First-principles data

wurtzite-type AlN with lithium substituted on 8.33% and phosphorus on 8.33% of the cation sites, stress-free, one quasi-random Al40Li4P4N48 cell, uniform polarization reversal through the layered hexagonal structure / DFT-LDA (remark: not checked against measurements) / switching barrier: 121.9 meV per formula unit / energy of the reversed state relative to the start, with the dopants left in place: 10.0 meV per formula unit / spontaneous polarization (half the charge switched along c): 135.4 μC/cm²
Ge (Fd-3m) with Cd on 0.781% of the Ge sites (3.4×10²⁰ cm⁻³), periodic array of neutral dopants, at the undoped r2SCAN lattice, no spin-orbit coupling, conduction band edge taken at L / TASK on r2SCAN geometries (remark: not checked against measurements; the band edge that is followed isn't the host's outermost in this method) / calculated band gap of the undoped host: 0.785 eV
corundum (alumina), Co_Al center, charge +1, spin 1/2, about C3 symmetry, nucleus: O with 4 Al at 1.84 to 1.98 Å, 3.52 Å from the atom with the most spin, mean of 3 alike / HSE / isotropic ¹⁷O hyperfine coupling a: -0.59 MHz / axial ¹⁷O hyperfine coupling b (A∥ = a + 2b): -0.45 MHz / quadrupole coupling eQVzz/h of ¹⁷O: 2.38 MHz / field-gradient asymmetry η: 0.52 / net spin on the atom (in its Voronoi cell): 0.001 electrons / net p spin on the atom (in its PAW sphere): 0.001 electrons
ZrO2 with the monoclinic P21/c structure and dual cation substitution by Mg (6.25%) and Mo (6.25%), stress-free, one quasi-random Zr28Mg2Mo2O64 cell / DFT-LDA (remark: not checked against measurements) / calculated band gap (counting any defect levels): 1.90 eV
Al(CH3)-covered Al/Ru-terminated RuAl(110), 1.01 nm² cell / r2SCAN+rVV10//rev-vdW-DF2 (remark: not checked against measurements; lies above a mixture of thinner and denser layers in rev-vdW-DF2; the slab's lower magnetic state isn't used) / mean formation energy per adsorbate (2.0 per nm², against Al(s), CH4(g) and H2(g)): -1.21 eV / mean formation energy per adsorbate (3.9 per nm², against Al(s), CH4(g) and H2(g)): -1.32 eV / mean formation energy per adsorbate (5.9 per nm², against Al(s), CH4(g) and H2(g)): -1.34 eV
single lead atom on the (111) face of silver / r2SCAN+rVV10 / distance to the nearest Ag atom (at its lowest site): 2.83 Å / height above the clean surface's outermost atom (at its lowest site): 2.23 Å / Bader charge (at its lowest site): 0.35 e / magnitude of its Hirshfeld spin moment (at its lowest site): 0.00 μB / energy in the hcp hollow less that in the fcc hollow: 0.040 eV
amorphous gallium-zinc oxide (5:1 Ga:Zn), Ga atom (bonded to 4 O; 3.71 Å from the defect) at an O vacancy holding one H (charge +1; as H on metal; the missing O was bonded to 3 Ga; nearest metals Ga at 1.8 Å, Ga at 2.1 Å, Ga at 2.9 Å, Ga at 3.1 Å and Ga at 3.7 Å) / r²SCAN (remark: not checked against measurements; a learned potential made the glass; includes a lasting rearrangement of the glass; without the cell's charged background, about 0.2 eV higher per unit of positive charge; with the core hole its sign may differ) / initial-state Ga 1s binding-energy shift (relative to its element's mean in the defect-free film): -0.09 eV / initial-state Ga 1s binding-energy shift (relative to the same atom without the defect): -0.11 eV
wurtzite GaN (P63mc), Fe on Ga's site next to a vacancy of Ga, net spin 3 μB at charge +1 and 2 μB at charge 0 / DD-r2SCAN (remark: the spin is unsure; may be a broken-symmetry spin state; such values missed their lab check) / vertical emission energy if radiative (electron capture at charge +1): 2.24 eV / vertical photoionization energy (electron release from charge 0): 3.23 eV / vertical emission energy if radiative (hole capture at charge 0): 0.46 eV / vertical photoionization energy (hole release from charge +1): 1.45 eV
amorphous In-Ga-Zn-O (In:Ga:Zn = 1:3:2), O atom (bonded to 1 In and 2 Ga; 2.64 Å from the defect) at interstitial H (charge -1; as H on metal; nearest metals Zn at 1.6 Å, Ga at 1.9 Å, Ga at 2.7 Å, Zn at 2.7 Å and Zn at 3.6 Å) / LAK on r2SCAN geometries (remark: such values missed their lab check; a learned potential made the glass; usually not the lowest form at this charge) / quadrupole coupling C_Q of ¹⁷O: 3.52 MHz
amorphous In-Ga-Zn oxide (In:Ga:Zn = 2:3:1), O atom (bonded to 2 In, 1 Ga and 1 Zn; 3.13 Å from the defect) at interstitial H (charge +1; as a hydroxyl; nearest metals Ga at 2.4 Å, Ga at 2.5 Å, Ga at 3.2 Å, Ga at 3.2 Å and In at 3.5 Å) / r²SCAN (remark: not checked against measurements; a learned potential made the glass; includes a lasting rearrangement of the glass; without the cell's charged background, about 0.2 eV higher per unit of positive charge; with the core hole its sign may differ) / initial-state O 1s binding-energy shift (relative to its element's mean in the defect-free film): 0.05 eV / initial-state O 1s binding-energy shift (relative to the same atom without the defect): 0.14 eV
reaction Si2H6* + F* → SiH3SiH2* + HF* on Si-terminated MnP-type RhSi(011) (axes b < a < c) precovered with 10.1 F per nm², 1.58 nm² cell / rev-vdW-DF2 (remark: this method missed its lab check on clean surfaces' barriers; the surface itself rearranges; an adsorbed state may be short-lived; the layer has a lower arrangement that the search missed; the barrier may be too high, as the path starts above the reactants' lowest state; the layer rearranges into a lower form than its reference; may include a further rebuilding of the surface; a lower path, on which other bonds change too, may exist) / activation barrier from the separately adsorbed reactants: 2.95 eV
ScAl7N8 (Cm, #8), Gd_Al center, an ordered alloy, on the 2a site with 4 N neighbours at a mean 1.91 Å / DD-RSH-CAM (remark: this charge state isn't settled) / distance from the Gd atom to its nearest neighbour, N (charge +1): 2.19 Å / displacement of the Gd atom from the lattice site (charge +1): 0.14 Å / distance from the Gd atom to its nearest neighbour, N (charge 0): 2.21 Å / displacement of the Gd atom from the lattice site (charge 0): 0.05 Å / distance from the Gd atom to its nearest neighbour, N (charge -1): 2.22 Å / displacement of the Gd atom from the lattice site (charge -1): 0.16 Å
SiO2 on (001)-oriented Si with 1.5% compressive biaxial strain applied, Si vacancy (charge 0; 2.1 Å into the Si from the interface; nearest its centre are Si at 1.3 Å, Si at 2.1 Å and Si at 2.2 Å) in a stack / PBEsol on HSE06 geometries (remark: atoms' shifts narrowly missed their lab check; one small model of the interface) / initial-state Si 2p binding-energy shift caused by the defect (one atom 3.9 Å from the defect's centre, the higher in value of 2 sorts there): 0.06 eV / initial-state O 1s binding-energy shift caused by the defect (one atom 4.0 Å from the defect's centre): -0.09 eV / initial-state Si 2p binding-energy shift caused by the defect (one atom 4.0 Å from the defect's centre, the lower in value of 2 sorts there): -0.17 eV / initial-state Si 2p binding-energy shift caused by the defect (one atom 4.0 Å from the defect's centre, the higher in value of 2 sorts there): -0.02 eV / initial-state Si 2p binding-energy shift caused by the defect (one atom 4.1 Å from the defect's centre): 0.09 eV
amorphous In-Ga-Zn-O (In:Ga:Zn = 1:4:1), O atom (neighbours Ga at 1.80 Å (which has 3 O), Ga at 1.95 Å (5 O), Zn at 1.95 Å (4 O); 2.7 Å from the defect) at an O vacancy (charge +2; the missing O was bonded to 1 In, 1 Ga and 1 Zn; nearest metals Ga at 2.4 Å, Zn at 2.6 Å, In at 2.6 Å, Ga at 2.8 Å and Ga at 2.9 Å), 1 eV broadening, energy scale calibrated to ZnO's measured peak / r2SCAN with a full core hole (remark: not checked against measurements; a learned potential made the glass) / peak cross-section of the O K-edge absorption (1st of 4 peaks): 0.39 Mb / peak cross-section of the O K-edge absorption (2nd of 4 peaks): 1.07 Mb / peak cross-section of the O K-edge absorption (3rd of 4 peaks): 0.91 Mb / peak cross-section of the O K-edge absorption (4th of 4 peaks): 0.70 Mb
amorphous In-Ga oxide (In:Ga = 1:5), In atom (neighbours O at 2.11, 2.14, 2.16 and 2.19 Å; H at 2.33 Å; nearest metal Ga at 2.85 Å; 2.17 Å from the defect) with the most spin in its sphere at an O vacancy with one H 2.8 Å away (charge 0; as H on metal; the missing O was bonded to 1 In and 2 Ga; the metals nearest to the vacant site are Ga at 2.1 Å, In at 2.2 Å, Ga at 2.6 Å, In at 2.8 Å and Ga at 3.2 Å) / LAK on r2SCAN geometries (remark: a learned potential made the glass; this form is never the stable one in HSE06) / net s spin on the atom (in its PAW sphere): 0.151 electrons / net p spin on the atom (in its PAW sphere): 0.074 electrons / net d spin on the atom (in its PAW sphere): 0.006 electrons
loss of one Cl atom from adsorbed RhCl2 to the Rh(100) surface, leaving RhCl* and Cl* / optB88-vdW//rev-vdW-DF2 (remark: this method puts whole depositions too far uphill) / reaction energy (each species adsorbed separately): -0.16 eV
gas-phase ligand exchange Ni(dmap)2 + SiH(CH3)3 → NiH(dmap) + Si(CH3)3(OCH(CH2N(CH3)2)(CH3)), dmap: 1-dimethylamino-2-propoxide / PBE0-D3(BJ)//ωB97X-D3(BJ) (remark: not checked against measurements; the saddle lies below the separated products) / activation enthalpy at 298 K (from separated reactants, triplet path): 33.9 kJ/mol
amorphous In-Ga-Zn-O (In:Ga:Zn = 3:1:1), O atom (bonded to 3 In and 1 Zn; 3.78 Å from the defect) at interstitial H (charge -1; as H on metal; nearest metals Zn at 1.6 Å, In at 1.9 Å, In at 2.3 Å, Zn at 3.0 Å and Zn at 3.5 Å) / r²SCAN (remark: not checked against measurements; a learned potential made the glass; usually not the lowest form at this charge; without the cell's charged background, about 0.2 eV higher per unit of positive charge; with the core hole its sign may differ) / initial-state O 1s binding-energy shift (relative to its element's mean in the defect-free film): 0.32 eV / initial-state O 1s binding-energy shift (relative to the same atom without the defect): -0.06 eV
cobalt disilicide (Fm-3m, #225), Os_Co center / optB86b-vdW on r2SCAN geometries (remark: not checked against measurements) / solution energy (against bulk Os and bulk Co): 1.43 eV
amorphous In-Ga-Zn-O (In:Ga:Zn = 10:1:1), O atom (neighbours In at 2.12 Å (which has 6 O), In at 2.15 Å (6 O), In at 2.15 Å (6 O), In at 2.49 Å (6 O)), defect-free, quenched sample 6, 1 eV broadening, energy scale calibrated to ZnO's measured peak / LAK with a full core hole on r2SCAN geometries (remark: such values missed their lab check; a learned potential made the glass) / onset of the O K-edge absorption (where the cross-section reaches 0.25 Mb): 531.01 eV / centroid of the O K-edge absorption (over 528 to 548 eV): 538.14 eV / peak energy of the O K-edge absorption (1st of 2 peaks): 533.3 eV / peak energy of the O K-edge absorption (2nd of 2 peaks): 537.9 eV
bixbyite indium oxide, Ir_In center, on the In site with 6 O neighbours at a mean 2.18 Å, net spin 3 μB at charge +3 and 2 μB at charge +2 / DD-r2SCAN / mass-weighted displacement ΔQ between the charge states (+3/+2): 1.84 amu^½ Å / largest displacement of an atom between the charge states (+3/+2): 0.11 Å
bimolecular gas-phase exchange TaH2F3 + SiH4 → TaH3F2 + SiH3F / ωB97X-D3(BJ) / Ta-F distance (reacting bond in the first reactant): 1.87 Å / Ta-F Mayer bond order (reacting bond in the first reactant): 1.06 / Hirshfeld charge on the Ta in the first reactant: 0.84 e / Si-H distance (reacting bond in the second reactant): 1.48 Å / Si-H Mayer bond order (reacting bond in the second reactant): 0.96 / Hirshfeld charge on the Si in the second reactant: 0.29 e
α-cristobalite SiO2(101) with 4.9 single silanols per nm², reaction O-Sn(tBu)(NMe2)2* + H2O → O-Sn(tBu)(NMe2)(OH)* + HNMe2 (co-reactant's ligand exchange; following O-H* + Sn(tBu)(NMe2)3 → O-Sn(tBu)(NMe2)2* + HNMe2; the grafted Sn is bonded to one O of the surface), 1.63 nm² cell / HSE06-D3(BJ)//r2SCAN+rVV10 / lowest unoccupied level of the slab (after the step, with any gaseous product gone, relative to vacuum): -1.68 eV
clean WC(0001), W-terminated, etch step CF4(g) → CF3 (on 3 W) + F (on 1 W) (CF4 breaking its C-F bond), 0.88 nm² cell / rev-vdW-DF2//r2SCAN+rVV10 (remark: not checked against measurements) / activation barrier (from the adsorbed state): 1.23 eV / transition-state energy (relative to the separated reactants): 1.09 eV / reverse barrier: 2.41 eV / overall barrier (largest rise from any state to a later one): 1.23 eV
O at an interstitial site in amorphous In-Ga-Zn oxide (In:Ga:Zn = 4:1:1 at. ratio), at a site where it rests at charge 0 as a peroxide ion, with O bonded to Ga at 2.00 Å, In at 2.26 Å, Zn at 2.30 Å, and O bonded to Zn at 1.99 Å, Ga at 2.03 Å, In at 2.28 Å, Fermi level at the conduction band minimum, against ½O2 / DD-PBE0 (remark: a learned potential made the glass; not checked against measurements, and a related check on crystals missed; a single hole may be bound too weakly; one site in one model; includes a lasting rearrangement of the glass) / formation energy (charge -1): -0.27 eV
bare Ir(111) surface, ordered monolayer of the phosphonic acid C11H25O3P (R-PO(OH)2 → RPO3H* + ½ H2, R = undecyl), 5.24 molecules per nm², 1 per cell / BEEF-vdW on rev-vdW-DF2 geometries (remark: not checked against measurements; a thicker slab probably binds a little more strongly) / reaction energy per molecule (from the uncoated surface and the gas, negative if favourable): -1.11 eV
amorphous In-Ga-Zn-O (In:Ga:Zn = 1:3:6), O atom (of a hydroxyl; neighbours Zn at 1.98 Å (which has 4 O), Zn at 2.15 Å (5 O), In at 2.33 Å (6 O); H at 0.983 Å; 0.98 Å from the defect) at interstitial H (charge +1; as a hydroxyl; nearest metals Zn at 2.4 Å, Zn at 2.4 Å, Zn at 2.5 Å, In at 2.8 Å and Ga at 2.8 Å), 1 eV broadening, energy scale calibrated to ZnO's measured peak / r2SCAN with a full core hole (remark: not checked against measurements; a learned potential made the glass; includes a lasting rearrangement of the glass) / peak cross-section of the O K-edge absorption (1st of 2 peaks): 1.19 Mb / peak cross-section of the O K-edge absorption (2nd of 2 peaks): 1.40 Mb
rhombohedral lithium niobate (R3c, #161), Zr_Nb center, with the pure elements as reservoirs / HSE (remark: a hybrid suits this metal reservoir poorly; not checked against measurements) / formation energy with Fermi level at valence band top (charge +1): -0.62 eV
V_O defect in the vicinity of the interface between Al2O3 and the In-terminated (001) surface of InP, 0.1 Å into the amorphous Al2O3 from interface 1, the upper cation-terminated (001) face of InP against Al2O3 / TASK (remark: one site in one model; includes a wider rearrangement of the stack; a lower structure may be missing; the same calculation in HSE06 missed its lab check) / transition level above valence band of InP (+2/0): 0.08 eV
pristine C54 TiSi2(001), Ge atom (bonded to 2 Si of the surface) of reacted GeCl4 (split into Ge (on Si) and 4 × Cl (on Ti)), coverage 0.64 per nm² / r2SCAN ΔSCF on r2SCAN+rVV10 geometries (remark: its lab check passed, but had no case like this; the thin slab distorts; the surface is metastable, as it has a lower form; a 3p hole stands in for the 3d one; other products may be lower) / core-level Ge 3d5/2 binding energy (from the Fermi level, calibrated to one measured line): 28.98 eV
GaAlSb2 (P-4m2), Bi on Al's site, an ordered alloy / DD-RSH-CAM (remark: spin-orbit coupling matters here, and is left out) / transition level above valence band (+1/0): 0.60 eV / transition level below conduction band (+1/0): 0.56 eV
a single In adatom at a B step (with a triangular microfacet) of Cu(111) / transition-state theory on RPBE with r2SCAN+rVV10's prefactor (remark: the same calculation in r2SCAN+rVV10 missed its lab check on barriers) / rate per path of descending the step by a hop (25 °C): 8.6e+07 s⁻¹ / rate per path of descending the step by a hop (100 °C): 5.5e+08 s⁻¹ / rate per path of descending the step by a hop (250 °C): 4.5e+09 s⁻¹ / rate per path of descending the step by a hop (400 °C): 1.5e+10 s⁻¹